Simulation summary

Formula; Symmetry; Case; Method; Result
ordered Ge0.25Si0.75; P-4m2, No. 115; Rh-on-Si substitution, ordered alloy, 4-fold Si-coordinated 1c site, mean host bond length 2.36 Å; r2SCAN; "shortest Rh–Si bond length, q = +1 2.31 Å; rhodium displacement from the lattice site in the +1 charge state 0.08 Å; shortest Rh–Si bond length, q = 0 2.31 Å; rhodium displacement from the lattice site in the 0 charge state 0.10 Å; shortest Rh–Si bond length, q = -1 2.28 Å; rhodium displacement from the lattice site in the -1 charge state 0.27 Å"
3C-carborundum; -; Rh-on-C substitution; HSE06; "shortest Rh–Si bond length, q = +1 2.17 Å; rhodium displacement from the lattice site in the +1 charge state 0.00 Å"